Calculations on tetragonal TlSr2NiO5 (P4/mmm, tetragonal) with DFT (r2SCAN) yield a formation enthalpy of -1.9 eV atom⁻¹.

With DFT (r2SCAN), we obtain for α-Al4SiC4 a formation enthalpy of -0.2 eV atom⁻¹.

With DFT (r2SCAN), we obtain for cubic RbCoH3 (Pm-3m, cubic) a formation enthalpy of 0.1 eV atom⁻¹.

Calculations on monoclinic Cu4Mn3O8 (C2/m, monoclinic) with DFT (PBE) yield a formation enthalpy of -1.1 eV atom⁻¹.

Calculations on LaEu2UN4 (Fmm2) with DFT (r2SCAN) yield a formation enthalpy of -1.5 eV atom⁻¹.

With DFT (PBE), we obtain for monoclinic PdPt3Al2 (P21/m, monoclinic) (without spin polarization) a formation enthalpy of -0.8 eV atom⁻¹.

Measurements on FeF3 (D0_12, R-3c) find a formation enthalpy of -2.6994 eV/atom (298 K). Calculations on rhombohedral iron(III) fluoride (R32, rhombohedral) with PBE+U yield a formation enthalpy of -2.6 eV atom⁻¹.

Calculations on Si2H6BrCl (P-1) with r²SCAN+D4 yield a formation enthalpy of -0.3 eV atom⁻¹.

With DFT (r2SCAN), we obtain for tetragonal LiPbOBr (P4/nmm, tetragonal) a formation enthalpy of -1.4 eV atom⁻¹.

With r²SCAN+rVV10, we obtain for tetragonal RhThI (P4/nmm, tetragonal) a formation enthalpy of -1.0 eV atom⁻¹.

With DFT (PBE), we obtain for L10 iron palladium a formation enthalpy of -0.1 eV atom⁻¹.

Calculations on NaBeP (P-6m2) with LAK yield a formation enthalpy of -0.6 eV atom⁻¹.

Calculations on tetragonal SrBeO2 (I-42d, tetragonal) with DFT (r2SCAN) yield a formation enthalpy of -2.8 eV atom⁻¹.

In experiments on Cd(OH)2 (P-3m1), the formation enthalpy is -560.7 kJ/mol, or -1.162 eV/atom (298.15 K, precipitated). Calculations on Cd(OH)2 (Pmn21) with r²SCAN+D4 yield a formation enthalpy of -1.2 eV atom⁻¹.

With DFT (r2SCAN), we obtain for rhombohedral YPt5Sb (R-3m, rhombohedral) a formation enthalpy of -0.7 eV atom⁻¹.

With DFT (r2SCAN), we obtain for trigonal K15Gd2Bi3 (P-3m1, trigonal) a formation enthalpy of -0.2 eV atom⁻¹.